Computed values

Crystal; Symmetry; Case; Theory; Remark; E_f [eV]
indium phosphide; I-4m2; neutral In vacancy, (001) biaxial strain ε = +2%, 32-atom cell, In-rich limit; PBEsol; doubtful; 4.03